DFT results

GGA-PBEsol gives a (10-10)-oriented film of magnesium cadmium zinc sulfide (MgCd₃Zn₂S₆) (thickness ≈ 12 Å, indexed as {11-20} in the underlying hexagonal cell, O substituted for the outermost S) an E_vac − E_VBM of 5.94 eV. Measurements on SnO2 (P42/mnm) find an ionisation energy of 8.6 eV. r²SCAN predicts that a 2D form of tin dioxide (P-3m1) (2 monolayers) has an E_vac − E_VBM of 8.69 eV. r²SCAN gives copper molybdate(110) (Cmcm) (14.4 Å thick) an E_vac − E_VBM of 5.62 eV. optB88-vdW predicts that CsC₂N₅(001) (C2/c) (15.0 Å thick) has an E_vac − E_VBM of 6.75 eV. HSE predicts that the (11-20) surface of InGaF6 (R-3) (12.9 Å film) has an E_vac − E_VBM of 11.44 eV. rVV10 predicts that a 2D form of CuC₂NH₂Br (P-1) (thickness 1 layer) has an E_vac − E_VBM of 4.64 eV. MS2 predicts that Ag₂ClBr(110) (I-42d) (10.6 Å thick) has an E_vac − E_VBM of 6.40 eV. r²SCAN predicts that a (001) slab of potassium scandium titanium oxide (KScTi₂O₆) (C2/c) (8.8 Å thick) has an E_vac − E_VBM of 6.12 eV. GGA-PBEsol gives the (010) surface of Cs2NaVO4 (P21/m) (9.2 Å film) an E_vac − E_VBM of 5.29 eV. LDA gives ScPbIO₆(11-20) (P312) (5.4 Å thick) an E_vac − E_VBM of 7.14 eV. r²SCAN gives Bi₂AsS₂(010) (C2/m) (4.0 Å thick) an E_vac − E_VBM of 5.15 eV. HSE predicts that a 2D form of hafnium tin selenide (Hf₂SnSe₆) has an E_vac − E_VBM of 6.41 eV.